Computed values

Compound, System, Functional, Remark, Result
cubic BN (F-43m) containing 1.3×10²¹ cm⁻³ substitutional C on B sites (1.56% site fraction), "neutral dopants in a periodic supercell, lattice constants fixed at the undoped r2SCAN values, 3m site symmetry, without SOC", TASK on r2SCAN geometries, not checked against measurements, "calculated mean height above the valence band edge of the majority-spin impurity band in the forbidden gap 3.56 eV; calculated low-energy edge of the spin-majority impurity band (IB) in the forbidden gap, measured from the VB top 3.36 eV; calculated top of the majority-spin in-gap impurity band relative to the VBM 3.64 eV; majority-spin in-gap impurity band (IB) filling factor 100 %; in-gap IB weight on C (majority spin, ↑) 45 %; weight of the majority-spin in-gap impurity band on the neighbors of C 32 %"
HfS2 (P-3m1) with Nb on 4.17% of the Hf sites (6.2×10²⁰ cm⁻³), "bulk layered crystal, periodic array of neutral dopants, at the undoped r2SCAN+rVV10 lattice, site symmetry 2/m, no spin-orbit coupling", r2SCAN on r2SCAN+rVV10 geometries, "not checked against measurements; another form is close in energy, and other methods may prefer it", "calculated mean height above the valence band edge of the majority-spin impurity band in the forbidden gap 0.77 eV; calculated low-energy edge of the spin-majority impurity band (IB) in the forbidden gap, measured from the VB top 0.71 eV; calculated top of the majority-spin in-gap impurity band relative to the VBM 0.81 eV; majority-spin in-gap impurity band (IB) filling factor 100 %; in-gap IB weight on Nb (majority spin, ↑) 59 %; weight of the majority-spin in-gap impurity band on the neighbors of Nb 17 %"
"Tl-doped 4H-SiC (P6₃mc, 3.0×10²¹ cm⁻³, 6.25% of Si sites substituted)", "neutral dopant in a periodic supercell, hexagonal site with 4 C neighbors, undoped r2SCAN lattice parameters, 3m site symmetry, without SOC", LAK on r2SCAN geometries, "not checked against measurements; another form is close in energy, and other methods may prefer it; its carriers are neither clearly free nor bound; the valence band edge is ill-defined", "calculated mean height above the valence band edge of the majority-spin impurity band in the forbidden gap 0.33 eV; calculated low-energy edge of the spin-majority impurity band (IB) in the forbidden gap, measured from the VB top -0.25 eV; calculated top of the majority-spin in-gap impurity band relative to the VBM 0.69 eV; majority-spin in-gap impurity band (IB) filling factor 80 %; in-gap IB weight on Tl (majority spin, ↑) 21 %; weight of the majority-spin in-gap impurity band on the neighbors of Tl 54 %"
2H-MoS2 (P63/mmc) substitutionally doped with bromine to 3.7×10²⁰ cm⁻³ (1% of the sulfur sites), "bulk, supercell with neutral dopants, fixed undoped r2SCAN+rVV10 lattice, Wyckoff site symmetry m, spin-orbit coupling omitted", LAK on r2SCAN+rVV10 geometries, "not checked against measurements; another form is close in energy, and other methods may prefer it", "calculated mean height above the valence band edge of the majority-spin impurity band in the forbidden gap 0.66 eV; calculated low-energy edge of the spin-majority impurity band (IB) in the forbidden gap, measured from the VB top 0.63 eV; calculated top of the majority-spin in-gap impurity band relative to the VBM 0.68 eV; majority-spin in-gap impurity band (IB) filling factor 100 %; in-gap IB weight on Br (majority spin, ↑) 10 %; weight of the majority-spin in-gap impurity band on the neighbors of Br 61 %"
"O-substituted GaAlAs2 (P-4m2, 3.12% of As atoms replaced, dopant density 6.8×10²⁰ cm⁻³)", "ordered alloy, periodic neutral dopants, undoped r2SCAN lattice, site symmetry m, no SOC", r²SCAN, "not checked against measurements; another form is close in energy, and other methods may prefer it", "calculated mean height above the valence band edge of the majority-spin impurity band in the forbidden gap 0.84 eV; calculated low-energy edge of the spin-majority impurity band (IB) in the forbidden gap, measured from the VB top 0.53 eV; calculated top of the majority-spin in-gap impurity band relative to the VBM 0.91 eV; majority-spin in-gap impurity band (IB) filling factor 98 %; in-gap IB weight on O (majority spin, ↑) 8 %; weight of the majority-spin in-gap impurity band on the neighbors of O 41 %"
α-Ga2O3 (R-3c) doped with Ti on 3.12% of the Ga sites (1.3×10²¹ cm⁻³), "neutral dopant array, unrelaxed cell (undoped r2SCAN lattice), site symmetry 1, SOC off", LAK on r2SCAN geometries, "not checked against measurements; another form is close in energy, and other methods may prefer it", "calculated mean height above the valence band edge of the majority-spin impurity band in the forbidden gap 3.87 eV; calculated low-energy edge of the spin-majority impurity band (IB) in the forbidden gap, measured from the VB top 3.86 eV; calculated top of the majority-spin in-gap impurity band relative to the VBM 3.87 eV; majority-spin in-gap impurity band (IB) filling factor 96 %; in-gap IB weight on Ti (majority spin, ↑) 88 %; weight of the majority-spin in-gap impurity band on the neighbors of Ti 6 %"
cubic ZnS (F-43m) containing 1.6×10²¹ cm⁻³ substitutional Ga on Zn sites (6.25% site fraction), "periodically repeated neutral dopants, lattice constants fixed at the undoped r2SCAN values, no SOC", LAK on r2SCAN geometries, not checked against measurements, "calculated mean height above the valence band edge of the majority-spin impurity band in the forbidden gap 2.70 eV; calculated low-energy edge of the spin-majority impurity band (IB) in the forbidden gap, measured from the VB top 2.43 eV; calculated top of the majority-spin in-gap impurity band relative to the VBM 2.75 eV; majority-spin in-gap impurity band (IB) filling factor 100 %; in-gap IB weight on Ga (majority spin, ↑) 40 %; weight of the majority-spin in-gap impurity band on the neighbors of Ga 46 %"
"N-site-doped AlN (P63mc, [S]/([S]+[N]) = 2.78%, N_S = 1.3×10²¹ cm⁻³)", "q = 0 dopants in a periodic supercell, undoped-host r2SCAN lattice parameters, site symmetry Cs, scalar-relativistic", r²SCAN, not checked against measurements, "calculated mean height above the valence band edge of the majority-spin impurity band in the forbidden gap 3.96 eV; calculated low-energy edge of the spin-majority impurity band (IB) in the forbidden gap, measured from the VB top 3.79 eV; calculated top of the majority-spin in-gap impurity band relative to the VBM 4.03 eV; majority-spin in-gap impurity band (IB) filling factor 100 %; in-gap IB weight on S (majority spin, ↑) 0.0 %; weight of the majority-spin in-gap impurity band on the neighbors of S 21 %"
α-Ga2O3 (R-3c) doped with W on 3.12% of the Ga sites (1.3×10²¹ cm⁻³), "neutral dopant array, unrelaxed cell (undoped r2SCAN lattice), site symmetry 3, SOC off", TASK on r2SCAN geometries, not checked against measurements, "calculated mean height above the valence band edge of the majority-spin impurity band in the forbidden gap 3.83 eV; calculated low-energy edge of the spin-majority impurity band (IB) in the forbidden gap, measured from the VB top 3.79 eV; calculated top of the majority-spin in-gap impurity band relative to the VBM 3.90 eV; majority-spin in-gap impurity band (IB) filling factor 100 %; in-gap IB weight on W (majority spin, ↑) 78 %; weight of the majority-spin in-gap impurity band on the neighbors of W 13 %"